Relaxed structures from a DFT study of these cases:
- a Si dangling bond (backed by three N) with Sb in place of the Si near the interface of Si3N4 on the polar faces of GaN
- a Si dangling bond (backed by three N) near the interface of Si3N4 on the polar faces of GaN

They can include metastable forms and reference structures, such as a clean host or a free molecule. Learned potentials proposed many of the starting structures, and made any amorphous part.

A periodic cell (Ga75H20N146SbSi49, charge +1, net moment 1 μB), relaxed in r2SCAN:
291
Lattice="11.4786 0 0 -0.4415 11.4701 0 -0.2932 -0.2245 23.9293" pbc="T T T"
H 7.272 10.28 0.033
N 10.164 1.229 0.453
N 0.033 6.633 0.55
N 9.189 4.401 0.704
N 1.69 0.435 0.835
N 6.998 1.965 0.79
N 3.846 2.719 0.837
N 0.768 3.569 0.844
N 6.136 4.978 0.768
N 2.17 8.859 0.836
N 10.544 9.636 0.795
N 4.301 11.094 0.786
N 3.061 5.779 0.855
N 8.306 7.354 0.948
N 5.269 8.081 0.899
N 7.423 10.402 1.021
Ga 8.739 2.493 1.272
Ga 9.238 10.971 1.336
Ga 0.409 1.678 1.371
Ga 5.698 3.167 1.42
Ga 10.958 4.873 1.438
Ga 4.753 6.265 1.422
Ga 1.791 7.031 1.374
Ga 10.137 7.844 1.368
Ga 0.847 10.188 1.398
Ga 6.534 0.273 1.452
Ga 3.372 0.907 1.464
Ga 2.592 4.091 1.473
Ga 7.848 5.559 1.478
Ga 3.92 9.339 1.502
Ga 6.999 8.615 1.579
N 0.361 1.743 3.342
N 8.8 2.505 3.278
N 10.111 7.849 3.322
N 9.225 10.94 3.307
N 6.537 0.199 3.402
N 3.477 0.952 3.408
N 5.66 3.261 3.373
N 2.576 4.005 3.41
N 10.973 4.834 3.35
N 7.879 5.55 3.391
N 4.819 6.318 3.387
N 1.698 7.091 3.353
N 3.914 9.367 3.417
N 0.82 10.127 3.366
N 7.006 8.614 3.476
Ga 1.687 0.453 3.999
Ga 10.098 1.239 4.002
Ga 7.016 1.996 3.971
Ga 3.906 2.737 4.035
Ga 0.81 3.51 4.007
Ga 9.215 4.268 3.994
Ga 6.105 5.031 4.029
Ga 3.029 5.809 3.992
Ga -0.045 6.605 4.026
Ga 8.356 7.336 4.029
Ga 2.126 8.865 4.028
Ga 10.537 9.65 3.987
Ga 7.46 10.431 4.017
Ga 5.232 8.084 4.067
Ga 4.348 11.161 4.061
N 7.013 1.99 5.937
N 9.22 4.277 5.941
N 10.535 9.651 5.943
N 1.693 0.461 5.967
N 10.099 1.227 5.962
N 3.908 2.746 5.983
N 0.815 3.512 5.959
N 6.12 5.035 5.967
N 3.027 5.808 5.952
N -0.06 6.585 5.969
N 8.349 7.346 5.965
N 5.231 8.098 5.997
N 2.135 8.879 5.974
N 7.459 10.418 5.965
N 4.348 11.163 6.003
Ga 6.564 0.212 6.605
Ga 3.451 0.969 6.627
Ga 0.386 1.734 6.631
Ga 8.768 2.495 6.593
Ga 5.678 3.246 6.599
Ga 2.582 4.026 6.605
Ga 10.986 4.791 6.597
Ga 7.889 5.555 6.57
Ga 4.789 6.302 6.605
Ga 1.718 7.089 6.599
Ga 10.109 7.881 6.607
Ga 7.009 8.627 6.582
Ga 3.9 9.374 6.616
Ga 0.815 10.155 6.627
Ga 9.221 10.915 6.616
N 8.765 2.5 8.544
N 5.673 3.24 8.549
N 10.998 4.793 8.548
N 7.886 5.569 8.506
N 1.724 7.092 8.539
N 7.003 8.63 8.524
N 6.553 0.198 8.565
N 3.451 0.972 8.582
N 0.396 1.731 8.604
N 2.584 4.022 8.563
N 4.795 6.292 8.551
N 10.115 7.909 8.555
N 3.899 9.361 8.555
N 0.824 10.155 8.598
N 9.221 10.914 8.575
Ga 9.211 4.303 9.131
Ga -0.047 6.605 9.138
Ga 8.341 7.358 9.123
Ga 5.24 8.086 9.142
Ga 10.093 1.232 9.199
Ga 6.999 1.982 9.192
Ga 3.904 2.755 9.218
Ga 0.84 3.517 9.244
Ga 6.135 5.021 9.158
Ga 3.02 5.804 9.199
Ga 2.141 8.864 9.222
Ga 7.45 10.4 9.187
Ga 4.324 11.146 9.176
Ga 1.715 0.448 9.289
Ga 10.553 9.684 9.283
N 8.351 7.381 11.04
N 10.071 1.247 11.141
N 9.204 4.342 11.057
N 6.149 4.99 11.11
N 3.014 5.804 11.145
N -0.052 6.64 11.059
N 5.253 8.051 11.08
N 4.283 11.098 11.114
N 6.999 1.963 11.163
N 3.903 2.763 11.177
N 0.835 3.53 11.243
N 2.154 8.838 11.18
N 7.437 10.397 11.156
N 1.73 0.436 11.281
N 10.563 9.748 11.318
Ga 10.969 4.871 11.645
Ga 6.484 0.155 11.71
Ga 8.779 2.567 11.7
Ga 7.877 5.626 11.713
Ga 4.804 6.255 11.703
Ga 10.099 7.904 11.726
Ga 7.005 8.592 11.701
Ga 3.939 9.287 11.746
Ga 5.677 3.225 11.774
Ga 1.685 7.055 11.807
Ga 3.506 0.972 11.858
Ga 0.357 1.717 11.857
Ga 2.609 4.057 11.921
Ga 9.134 11.002 11.86
Ga 0.936 10.107 12.005
H 0.205 1.523 13.395
N 6.096 -0.03 13.54
H 3.849 1.151 13.458
N 8.948 2.95 13.558
N 10.803 5.201 13.58
N 8.09 5.775 13.634
N 5.018 6.102 13.604
N 10.005 7.823 13.628
N 6.99 8.285 13.596
N 1.416 7.124 13.731
N 4.067 8.679 13.747
N 2.956 4.273 13.8
N 9.02 -0.009 13.934
N 5.581 3.139 13.861
H -0.004 4.535 13.994
N 1.575 9.812 13.957
H 6.553 3.377 14.092
Si 9.162 4.571 14.071
Si 8.407 7.419 14.137
H 4.273 9.62 14.118
Si -0.204 6.837 14.244
Si 5.502 7.609 14.19
Si 4.563 4.646 14.35
H 0.453 2.65 14.434
Si 5.561 1.315 14.539
Si 2.393 8.333 14.473
H 9.316 10.958 14.477
Si 6.951 11.176 14.61
Si 8.824 1.703 14.705
N 0.556 3.384 15.143
Si 0.892 10.588 15.245
N 7.236 1.371 15.262
Si 2.175 3.898 15.259
N 1.509 0.795 15.507
N 9.228 4.343 15.749
N 10.666 10.626 15.679
N 3.36 2.728 15.849
N 4.642 0.447 15.902
N 10.083 1.823 15.916
N 5.704 7.643 15.91
N 8.471 7.855 15.856
N 6.586 10.179 15.928
N -0.366 6.789 15.996
N 4.712 4.823 16.09
Si 10.623 3.438 16.16
N 2.809 8.029 16.169
Si -0.113 0.789 16.28
Si 3.009 1.165 16.279
H 9.233 5.195 16.294
N 1.952 5.246 16.398
Si 7.041 8.602 16.425
Si 9.83 7.582 16.87
Si 4.379 7.921 16.895
N 1.291 10.013 16.888
Si 5.258 10.861 16.907
Si 4.528 3.329 16.976
H 6.409 2.047 17.058
Si 0.494 5.738 17.143
Si 3.446 5.386 17.198
Si -0.356 10.182 17.294
N 4.251 9.567 17.534
N 11.085 4.179 17.608
Si 2.514 9.156 17.592
N 5.696 2.363 17.724
N 2.583 1.343 17.929
N 10.302 8.9 17.937
N -0.137 0.288 18.01
N 9.408 6.403 18.027
N 4.071 6.689 18.101
N 6.838 0.119 18.168
N 3.492 3.996 18.201
N 7.091 8.768 18.154
H 2.029 0.605 18.337
Sb 7.526 5.817 18.33
H 8.785 2.084 18.619
N 0.555 6.718 18.596
Si 2.661 2.723 18.933
Si 7.365 10.377 18.877
Si 10.087 3.829 19.045
Si 5.89 1.262 19.148
N 9.668 2.156 19.119
N 8.369 4.303 19.339
N 2.09 8.833 19.329
Si 10.386 0.652 19.434
Si 10.502 6.437 19.353
N 8.972 10.658 19.505
Si 10.079 9.287 19.614
Si 6.496 8.178 19.725
Si 4.261 6.277 19.823
N 4.952 -0.08 19.946
Si 1.564 7.255 19.917
N 1.289 3.014 19.97
N 3.814 2.295 20.111
N 5.45 4.909 20.144
N 10.902 4.936 20.086
N 2.545 5.867 20.271
N 7.503 6.918 20.279
N 9.789 7.731 20.287
N 4.9 7.92 20.275
N 6.635 9.787 20.323
N 6.384 2.433 20.389
N 2.125 0.301 20.511
Si 7.184 3.932 20.485
Si 1.11 4.639 20.62
N -0.058 9.841 20.593
Si 1.708 10.046 20.581
Si 4.898 3.375 20.741
Si 3.761 0.737 20.795
Si 4.763 9.751 20.812
Si 1.122 1.584 21.069
H -0.429 10.63 21.144
N 10.989 0.907 21.156
N 0.601 7.347 21.51
H 0.119 8.245 21.512
Si 8.666 7.357 21.554
N 3.122 9.861 21.681
Si 7.244 10.114 21.933
N 8.357 0.29 22.163
N 7.38 4.265 22.192
N 0.761 4.831 22.326
N 8.196 8.761 22.347
N 4.519 3.643 22.4
N 9.53 6.018 22.389
N 5.515 10.147 22.406
H 7.567 0.826 22.547
N 4.069 0.935 22.468
Si 9.806 1.247 22.526
N 1.679 2.304 22.538
N 10.128 3.024 22.529
H 5.536 6.109 22.554
Si -0.182 6.228 22.672
Si 8.979 4.373 22.87
Si 3.432 2.407 23.049
Si 5.792 4.71 22.956
Si 4.038 10.827 22.973
Si 0.386 3.349 23.057
H 1.941 8.643 23.745
H 10.184 9.402 23.704
H 5.016 7.914 23.809
H 7.946 7.28 23.87

A periodic cell (Ga75H20N146SbSi49, charge +2), relaxed in r2SCAN:
291
Lattice="11.4786 0 0 -0.4415 11.4701 0 -0.2932 -0.2245 23.9293" pbc="T T T"
H 7.254 10.293 0.026
N 10.161 1.231 0.45
N 0.028 6.634 0.546
N 9.188 4.404 0.699
N 6.992 1.968 0.795
N 3.842 2.722 0.837
N 0.762 3.572 0.843
N 6.131 4.983 0.767
N 2.168 8.863 0.826
N 10.538 9.639 0.782
N 4.297 11.098 0.786
N 1.685 0.447 0.888
N 3.053 5.781 0.903
N 8.301 7.357 0.932
N 5.264 8.084 0.89
N 7.417 10.405 1.015
Ga 8.735 2.499 1.268
Ga 9.231 10.972 1.329
Ga 0.383 1.697 1.378
Ga 5.697 3.174 1.421
Ga 10.95 4.88 1.436
Ga 4.769 6.272 1.421
Ga 1.768 7.047 1.377
Ga 10.127 7.846 1.358
Ga 0.836 10.173 1.39
Ga 6.533 0.275 1.455
Ga 3.392 0.914 1.472
Ga 2.578 4.071 1.479
Ga 7.849 5.563 1.471
Ga 3.919 9.342 1.499
Ga 6.998 8.617 1.568
N 0.357 1.745 3.342
N 8.797 2.506 3.274
N 10.969 4.836 3.348
N 10.108 7.851 3.313
N 9.222 10.941 3.301
N 6.534 0.201 3.402
N 3.473 0.953 3.41
N 5.656 3.262 3.373
N 2.572 4.009 3.411
N 7.875 5.552 3.385
N 4.812 6.319 3.381
N 1.694 7.093 3.35
N 3.911 9.368 3.412
N 0.817 10.131 3.356
N 7.002 8.615 3.467
Ga 1.683 0.455 4.001
Ga 10.089 1.238 4.001
Ga 7.014 1.997 3.972
Ga 3.905 2.74 4.038
Ga 0.803 3.515 4.01
Ga 9.21 4.27 3.991
Ga 6.104 5.032 4.027
Ga 3.025 5.812 3.996
Ga -0.053 6.606 4.024
Ga 8.352 7.338 4.024
Ga 2.126 8.868 4.026
Ga 10.53 9.65 3.981
Ga 7.457 10.43 4.013
Ga 5.231 8.088 4.063
Ga 4.348 11.16 4.062
N 7.01 1.99 5.936
N 9.218 4.277 5.938
N 10.534 9.651 5.936
N 1.691 0.46 5.965
N 10.097 1.227 5.959
N 3.904 2.746 5.983
N 0.814 3.512 5.959
N 6.116 5.036 5.964
N 3.025 5.808 5.952
N -0.062 6.585 5.966
N 8.347 7.347 5.96
N 5.229 8.097 5.992
N 2.132 8.879 5.97
N 7.457 10.417 5.961
N 4.345 11.163 6.001
Ga 6.564 0.211 6.603
Ga 3.449 0.968 6.627
Ga 0.382 1.733 6.631
Ga 8.767 2.495 6.592
Ga 5.678 3.247 6.598
Ga 2.58 4.027 6.607
Ga 10.982 4.791 6.595
Ga 7.888 5.556 6.567
Ga 4.788 6.303 6.605
Ga 1.715 7.089 6.598
Ga 10.106 7.881 6.603
Ga 7.007 8.627 6.578
Ga 3.898 9.373 6.614
Ga 0.812 10.154 6.625
Ga 9.22 10.914 6.612
N 8.765 2.498 8.543
N 5.672 3.239 8.55
N 10.998 4.792 8.547
N 7.885 5.567 8.504
N 1.724 7.09 8.539
N 7.002 8.628 8.521
N 6.553 0.196 8.563
N 3.451 0.97 8.582
N 0.395 1.729 8.603
N 2.583 4.021 8.565
N 4.793 6.291 8.551
N 10.114 7.907 8.552
N 3.898 9.359 8.552
N 0.823 10.153 8.596
N 9.221 10.912 8.571
Ga 9.209 4.302 9.128
Ga -0.049 6.604 9.136
Ga 8.339 7.357 9.119
Ga 5.241 8.085 9.139
Ga 10.092 1.23 9.197
Ga 7 1.979 9.188
Ga 3.903 2.752 9.216
Ga 0.838 3.515 9.241
Ga 6.135 5.02 9.156
Ga 3.02 5.802 9.198
Ga 2.14 8.862 9.218
Ga 7.45 10.398 9.183
Ga 4.324 11.144 9.173
Ga 1.713 0.446 9.287
Ga 10.551 9.682 9.279
N 8.351 7.378 11.038
N 10.073 1.246 11.14
N 9.205 4.34 11.056
N 6.15 4.987 11.112
N -0.052 6.637 11.057
N 5.253 8.047 11.079
N 4.285 11.095 11.112
N 7.001 1.959 11.161
N 3.905 2.758 11.181
N 0.837 3.529 11.245
N 3.016 5.8 11.152
N 2.154 8.834 11.178
N 7.44 10.393 11.152
N 1.73 0.433 11.28
N 10.563 9.744 11.315
Ga 10.967 4.869 11.643
Ga 6.488 0.15 11.705
Ga 8.781 2.564 11.698
Ga 7.881 5.625 11.709
Ga 4.809 6.253 11.699
Ga 10.098 7.901 11.722
Ga 7.007 8.59 11.698
Ga 3.939 9.283 11.741
Ga 5.682 3.22 11.766
Ga 1.684 7.053 11.801
Ga 3.506 0.963 11.858
Ga 0.357 1.713 11.857
Ga 2.612 4.05 11.907
Ga 9.136 10.999 11.857
Ga 0.933 10.104 11.996
H 0.211 1.53 13.398
N 6.108 -0.037 13.538
H 3.846 1.142 13.455
N 8.942 2.949 13.558
N 10.799 5.198 13.579
N 8.086 5.777 13.635
N 5.02 6.098 13.608
N 10.005 7.815 13.626
N 6.988 8.285 13.595
N 1.423 7.107 13.733
N 4.066 8.673 13.746
N 2.977 4.267 13.817
N 9.03 -0.015 13.931
N 5.59 3.131 13.873
H -0.012 4.53 13.992
N 1.567 9.795 13.955
H 6.568 3.363 14.088
Si 9.159 4.569 14.076
Si 8.406 7.421 14.145
H 4.271 9.615 14.116
Si 5.503 7.615 14.195
Si -0.207 6.829 14.25
H 0.462 2.659 14.438
Si 4.599 4.638 14.366
Si 5.588 1.305 14.538
Si 2.396 8.327 14.474
H 9.329 10.955 14.475
Si 6.965 11.162 14.608
Si 8.834 1.698 14.702
N 0.556 3.397 15.145
Si 0.892 10.581 15.244
N 7.248 1.359 15.264
Si 2.161 3.924 15.284
N 1.518 0.791 15.498
N 10.669 10.628 15.676
N 9.226 4.342 15.752
N 4.648 0.462 15.895
N 10.093 1.825 15.91
N 3.339 2.752 15.866
N 5.703 7.642 15.911
N 8.473 7.857 15.858
N 6.588 10.172 15.93
N -0.362 6.79 15.999
N 4.729 4.822 16.1
Si 10.621 3.443 16.168
N 2.814 8.027 16.17
Si -0.109 0.788 16.278
Si 3.013 1.164 16.266
H 9.201 5.184 16.312
N 1.959 5.263 16.41
Si 7.043 8.595 16.44
Si 9.831 7.582 16.878
Si 4.383 7.924 16.902
N 1.291 10.012 16.885
Si 5.266 10.866 16.908
Si 4.547 3.334 16.986
H 6.422 2.045 17.067
Si 3.458 5.394 17.208
Si 0.491 5.746 17.156
Si -0.357 10.181 17.293
N 4.242 9.576 17.522
N 11.092 4.181 17.613
Si 2.508 9.157 17.601
N 5.697 2.35 17.725
N 2.588 1.346 17.919
N 10.305 8.902 17.937
N -0.13 0.291 18.006
N 9.421 6.399 18.032
N 4.076 6.695 18.108
N 6.839 0.11 18.173
N 3.494 3.99 18.194
N 7.079 8.758 18.164
H 2.001 0.618 18.302
Sb 7.53 5.854 18.385
H 8.782 2.096 18.638
N 0.568 6.725 18.602
Si 2.662 2.717 18.938
Si 7.367 10.36 18.884
N 9.676 2.161 19.117
Si 10.088 3.837 19.054
Si 5.895 1.253 19.159
N 2.092 8.837 19.332
Si 10.383 0.649 19.429
N 8.378 4.308 19.357
Si 10.508 6.46 19.36
N 8.977 10.653 19.502
Si 10.092 9.277 19.628
Si 4.26 6.29 19.837
Si 6.49 8.154 19.757
Si 1.571 7.26 19.932
N 4.957 -0.082 19.951
N 1.297 3.016 19.977
N 3.819 2.292 20.108
N 5.43 4.903 20.139
N 10.922 4.948 20.083
N 2.549 5.863 20.271
N 7.446 6.88 20.304
N 9.841 7.74 20.297
N 4.872 7.942 20.276
N 6.63 9.78 20.327
N 6.385 2.435 20.389
N 2.13 0.309 20.502
Si 7.188 3.934 20.491
Si 1.123 4.646 20.621
N -0.047 9.857 20.598
Si 1.707 10.052 20.582
Si 4.896 3.374 20.744
Si 3.763 0.735 20.796
Si 4.762 9.744 20.815
Si 1.121 1.583 21.066
H -0.419 10.648 21.143
N 10.988 0.909 21.153
N 0.648 7.358 21.541
Si 8.659 7.353 21.493
H 0.133 8.238 21.522
N 3.118 9.872 21.686
Si 7.252 10.105 21.929
N 8.357 0.29 22.158
N 7.374 4.258 22.2
N 0.773 4.829 22.33
N 8.204 8.753 22.328
N 4.513 3.643 22.403
N 9.535 6.015 22.372
N 5.517 10.146 22.411
H 7.562 0.827 22.53
N 4.07 0.937 22.47
Si 9.803 1.249 22.516
N 1.672 2.289 22.549
N 10.127 3.026 22.525
H 5.524 6.107 22.55
Si -0.181 6.231 22.663
Si 8.978 4.383 22.862
Si 3.432 2.406 23.048
Si 5.791 4.712 22.953
Si 4.042 10.829 22.971
Si 0.378 3.347 23.053
H 1.936 8.637 23.734
H 10.167 9.397 23.691
H 5.013 7.918 23.8
H 7.949 7.284 23.851

A periodic cell (Ga75H20N146SbSi49, charge +3, net moment 1 μB), relaxed in r2SCAN:
291
Lattice="11.4786 0 0 -0.4415 11.4701 0 -0.2932 -0.2245 23.9293" pbc="T T T"
H 7.346 10.234 0.028
N 10.194 1.224 0.468
N 0.051 6.641 0.557
N 9.232 4.4 0.739
N 6.181 4.963 0.749
N 7.026 1.957 0.78
N 3.89 2.736 0.816
N 3.09 5.78 0.834
N 2.196 8.862 0.808
N 10.559 9.64 0.779
N 4.309 11.102 0.773
N 0.795 3.586 0.854
N 5.291 8.081 0.88
N 1.704 0.468 1.015
N 8.324 7.354 0.952
N 7.448 10.393 1.017
Ga 8.749 2.501 1.297
Ga 6.566 0.265 1.441
Ga 0.353 1.767 1.417
Ga 5.743 3.173 1.429
Ga 4.785 6.26 1.401
Ga 1.818 7.025 1.366
Ga 10.148 7.841 1.375
Ga 0.85 10.109 1.4
Ga 9.251 10.967 1.354
Ga 3.491 0.952 1.485
Ga 2.628 4.102 1.476
Ga 10.99 4.898 1.463
Ga 7.875 5.562 1.491
Ga 3.948 9.336 1.491
Ga 7.014 8.609 1.584
N 8.816 2.503 3.286
N 1.713 7.095 3.341
N 10.128 7.853 3.321
N 0.837 10.142 3.341
N 9.24 10.941 3.312
N 6.551 0.196 3.39
N 3.489 0.956 3.404
N 0.377 1.744 3.351
N 5.678 3.257 3.372
N 2.595 4.006 3.406
N 10.992 4.835 3.365
N 7.896 5.548 3.397
N 4.837 6.314 3.368
N 3.929 9.366 3.402
N 7.018 8.612 3.476
Ga 1.704 0.458 4.023
Ga 10.101 1.234 4.02
Ga 7.028 1.99 3.981
Ga 3.926 2.75 4.047
Ga 0.832 3.525 4.025
Ga 9.229 4.269 4.006
Ga 6.119 5.032 4.033
Ga 3.049 5.814 3.992
Ga -0.029 6.61 4.035
Ga 8.368 7.336 4.036
Ga 2.149 8.861 4.024
Ga 10.543 9.65 3.992
Ga 7.468 10.425 4.022
Ga 5.245 8.077 4.064
Ga 4.37 11.151 4.062
N 7.017 1.984 5.938
N 9.225 4.272 5.946
N 3.031 5.805 5.948
N 10.543 9.649 5.937
N 1.698 0.457 5.967
N 10.106 1.224 5.965
N 3.912 2.742 5.984
N 0.822 3.508 5.964
N 6.122 5.031 5.967
N -0.055 6.583 5.97
N 8.354 7.344 5.966
N 5.232 8.093 5.991
N 2.136 8.878 5.962
N 7.463 10.414 5.963
N 4.351 11.16 5.995
Ga 6.569 0.206 6.609
Ga 3.459 0.965 6.631
Ga 0.388 1.732 6.641
Ga 8.771 2.491 6.599
Ga 5.685 3.243 6.603
Ga 2.588 4.025 6.611
Ga 10.988 4.789 6.602
Ga 7.892 5.552 6.573
Ga 4.792 6.298 6.607
Ga 1.721 7.085 6.6
Ga 10.111 7.877 6.609
Ga 7.01 8.623 6.582
Ga 3.902 9.369 6.612
Ga 0.818 10.149 6.633
Ga 9.224 10.909 6.619
N 8.76 2.491 8.546
N 10.991 4.786 8.55
N 7.879 5.561 8.506
N 1.717 7.085 8.539
N 6.995 8.623 8.521
N 3.89 9.354 8.548
N 6.547 0.19 8.564
N 3.446 0.964 8.581
N 0.39 1.723 8.605
N 5.668 3.233 8.551
N 2.577 4.014 8.567
N 4.785 6.284 8.552
N 10.108 7.903 8.553
N 0.818 10.148 8.596
N 9.216 10.906 8.572
Ga 9.201 4.295 9.131
Ga -0.058 6.599 9.138
Ga 8.332 7.351 9.121
Ga 5.232 8.08 9.136
Ga 10.085 1.222 9.201
Ga 6.995 1.972 9.19
Ga 3.899 2.745 9.212
Ga 0.828 3.51 9.241
Ga 6.128 5.015 9.155
Ga 3.01 5.797 9.197
Ga 2.132 8.856 9.22
Ga 7.444 10.391 9.184
Ga 4.318 11.136 9.171
Ga 1.708 0.44 9.288
Ga 10.544 9.675 9.283
N 8.331 7.37 11.038
N 10.058 1.236 11.142
N 9.185 4.329 11.056
N 6.131 4.981 11.111
N -0.076 6.63 11.058
N 5.233 8.04 11.074
N 4.269 11.086 11.108
N 6.986 1.951 11.163
N 3.892 2.748 11.18
N 0.816 3.521 11.246
N 2.993 5.791 11.157
N 2.133 8.823 11.177
N 7.424 10.384 11.151
N 1.715 0.426 11.277
N 10.545 9.736 11.314
Ga 10.942 4.864 11.644
Ga 6.472 0.14 11.7
Ga 8.767 2.554 11.7
Ga 7.863 5.616 11.708
Ga 4.79 6.248 11.687
Ga 10.074 7.895 11.727
Ga 6.986 8.582 11.694
Ga 3.918 9.276 11.735
Ga 5.67 3.215 11.757
Ga 1.654 7.046 11.802
Ga 3.491 0.949 11.854
Ga 0.34 1.702 11.856
Ga 2.593 4.032 11.871
Ga 9.119 10.99 11.858
Ga 0.91 10.097 11.992
H 3.824 1.139 13.448
H 0.198 1.524 13.398
N 6.087 -0.045 13.531
N 8.921 2.936 13.562
N 10.752 5.193 13.577
N 8.038 5.759 13.637
N 4.969 6.097 13.6
N 9.961 7.811 13.629
N 6.95 8.273 13.589
N 1.38 7.086 13.738
N 4.024 8.67 13.734
N 2.964 4.247 13.827
N 9.007 -0.023 13.93
N 5.57 3.13 13.881
N 1.518 9.788 13.943
H -0.058 4.526 13.986
H 6.552 3.359 14.087
Si 9.117 4.56 14.08
Si 8.363 7.404 14.142
H 4.226 9.612 14.107
Si 5.46 7.617 14.186
Si -0.261 6.821 14.254
H 0.432 2.654 14.421
Si 4.604 4.641 14.373
Si 5.576 1.296 14.528
Si 2.349 8.324 14.461
H 9.305 10.945 14.475
Si 6.942 11.146 14.602
Si 8.808 1.685 14.703
N 0.514 3.395 15.128
Si 0.842 10.566 15.237
N 7.224 1.346 15.264
Si 2.099 3.945 15.3
N 1.481 0.777 15.504
N 10.617 10.625 15.667
N 3.285 2.772 15.841
N 9.184 4.323 15.757
N 4.616 0.478 15.876
N 10.059 1.816 15.931
N 5.651 7.632 15.904
N 8.414 7.824 15.858
N 6.552 10.155 15.917
N -0.442 6.762 16.006
N 4.7 4.837 16.097
N 2.758 8.036 16.145
Si 2.983 1.164 16.244
Si 10.585 3.436 16.156
Si -0.142 0.773 16.285
H 9.114 5.145 16.344
N 1.913 5.284 16.397
Si 6.996 8.574 16.434
Si 9.733 7.518 16.905
Si 4.323 7.943 16.87
N 1.222 9.983 16.874
Si 5.229 10.857 16.881
H 6.398 2.065 17.042
Si 4.517 3.351 16.968
Si 0.445 5.759 17.149
Si 3.415 5.415 17.194
Si -0.425 10.144 17.276
N 4.194 9.588 17.497
N 11.088 4.154 17.605
Si 2.462 9.158 17.58
N 5.667 2.364 17.698
N 2.569 1.355 17.905
N 10.217 8.877 17.932
N -0.165 0.261 18.009
N 6.8 0.105 18.147
N 9.303 6.34 18.068
N 3.984 6.738 18.082
N 3.446 3.994 18.154
N 7.047 8.753 18.16
H 1.94 0.643 18.257
H 8.942 2.047 18.475
Sb 7.39 5.679 18.531
N 0.474 6.753 18.585
Si 2.678 2.715 18.94
Si 7.333 10.366 18.869
Si 5.821 1.229 19.107
Si 10.154 3.811 19.056
N 9.673 2.126 19.187
N 2.053 8.848 19.32
N 8.451 4.229 19.43
Si 10.433 6.419 19.352
Si 10.396 0.605 19.458
N 8.945 10.646 19.523
Si 10.043 9.267 19.615
Si 6.458 8.173 19.732
Si 4.152 6.341 19.807
N 4.922 -0.111 19.927
Si 1.474 7.292 19.909
N 3.925 2.306 20.043
N 1.342 3.027 20.014
N 10.933 4.935 20.091
N 5.257 5.045 20.056
N 2.453 5.907 20.244
N 6.402 2.372 20.341
N 7.441 6.9 20.337
N 9.754 7.719 20.302
N 4.841 7.966 20.258
N 6.622 9.786 20.324
N 2.135 0.331 20.498
Si 7.623 3.427 20.634
Si 4.978 3.489 20.65
Si 1.133 4.674 20.625
N -0.075 9.852 20.57
Si 1.696 10.066 20.569
Si 3.777 0.763 20.776
Si 4.734 9.739 20.805
Si 1.131 1.59 21.082
N 11 0.901 21.18
H -0.458 10.608 21.151
N 0.571 7.379 21.533
H 0.071 8.266 21.548
Si 8.643 7.357 21.572
N 3.093 9.867 21.692
Si 7.233 10.116 21.926
N 8.363 0.302 22.195
N 7.489 4.048 22.224
N 4.603 3.634 22.349
N 0.782 4.843 22.337
N 9.525 6.011 22.411
N 8.189 8.77 22.363
N 5.505 10.144 22.399
N 4.084 0.941 22.452
Si 9.83 1.234 22.546
N 10.173 3.016 22.546
H 5.809 6.044 22.494
N 1.701 2.275 22.576
H 7.605 0.795 22.692
Si -0.178 6.237 22.679
Si 9.049 4.364 22.92
Si 5.891 4.64 22.937
Si 3.501 2.428 23.023
Si 4.037 10.827 22.953
Si 0.424 3.36 23.065
H 1.967 8.629 23.716
H 10.166 9.39 23.689
H 5.047 7.925 23.791
H 7.956 7.278 23.875
